Simulation summary

* triclinic Ag1 Ba2 Cu2 Na1 O4 (P-1, triclinic): MACE-MPA-0 (machine-learned potential) bulk elastic modulus 41 GPa
* cubic indium arsenide (F-43m, cubic), P on the As site (P(As)), site fraction 1/16: PBE cell length a 6.174 Å, doped-site bond distance d_avg, averaged over the 4 nearest neighbours 2.605 Å, relative change in mean atomic volume -0.716 %
* monoclinic Cd1 Mg4 O6 Zn1 (Cm, monoclinic): LAK (remark: doubtful) hole conductivity effective mass (directional harmonic mean) 1.506 m0
* rhombohedral C1 Hf1 N1 Zr1 (R3m, rhombohedral), neutral Hf vacancy (V(Hf)), 28-atom host supercell: optB88-vdW density of states within about 0.4 eV of the Fermi energy 0.170 states/eV per atom
* monoclinic Al1 Ga1 Se3 (Cm, monoclinic), (0 1 0) surface plane, d_slab = 7.6 Å: PBEsol ionization potential 5.34 eV
* tetragonal F2 H1 In1 (P4/mmm, tetragonal): LDA calculated largest spacing between adjacent energy levels near the Fermi level 0.473 eV, calculated E_LUMO − E_HOMO 0.473 eV
* monoclinic Hf1 S10 Sn4 (C2/m, monoclinic), two-dimensional (2D) nanosheet, layer number N = 1: HSE06 (remark: doubtful: the k-mesh, or the interpolation on it, may be too coarse) ionization potential 7.39 eV
* tetragonal O4 Sn1 Ti1 (I-4m2, tetragonal), (1 0 0) surface plane, d_slab = 3.9 Å: PBE ionization potential 7.70 eV
* MgAl (R-3m), (10-10) surface, 5.3 Å film: PBE work function φ 3.92 eV
* rhombohedral antimony, (11-20) surface plane, d_slab = 4.4 Å: MACE-MPA-0 (machine-learned potential) specific surface energy 0.26 J/m²
* monoclinic Se4 Sn1 Zr1 (P2/m, monoclinic), two-dimensional (2D) nanosheet, 3 layers thick: PBE+D3(BJ) density of states within about 0.2 eV of the Fermi energy 0.238 states/eV per atom
* In2GaSb2Bi (Imm2), (010) surface, 4.6 Å film: PBEsol specific surface energy 0.38 J/m²